Calculated properties

| compound | symmetry | method | r2SCAN band gap with spin-orbit coupling [eV] | observed |
|---|---|---|---|---|
| CdNaKTe<sub>2</sub> | I-4m2 | r2SCAN with spin–orbit coupling | 1.36 | - |
| AlCaRbS<sub>3</sub> | Cmcm | r2SCAN with spin–orbit coupling | 3.09 | - |
| MgZnPtO4 | Imma | r2SCAN with spin–orbit coupling | 1.43 | - |
| SnHgTl<sub>2</sub>Br<sub>4</sub> | C2/m | r2SCAN with spin–orbit coupling | 1.71 | - |
| Pb<sub>2</sub>K<sub>2</sub>RbF<sub>7</sub> | C2/m | r2SCAN with spin–orbit coupling | 3.99 | - |
| Na2LiBe2H7 | P-421m | r2SCAN with spin–orbit coupling | 5.30 | - |
| Ag<sub>2</sub>CeRb<sub>2</sub>Se<sub>4</sub> | C2/m | r2SCAN with spin–orbit coupling | 0.28 | - |
| BaMg<sub>2</sub>P<sub>2</sub>O<sub>8</sub> | R-3 | r2SCAN with spin–orbit coupling | 6.39 | - |
| Pb<sub>6</sub>Te<sub>4</sub>O<sub>12</sub>Br<sub>4</sub> | C2/m | r2SCAN with spin–orbit coupling | 2.84 | - |
| lithium chromate | R-3 | r2SCAN with spin–orbit coupling | 3.22 | - |
| B2TeO6 | P21/c | r2SCAN with spin–orbit coupling | 4.02 | - |
| cobalt arsenic sulfide | Pmn2<sub>1</sub> | r2SCAN with spin–orbit coupling | 0.06 | CoAsS (cobaltite, Pca21): band gap 0.6 eV (298 K) |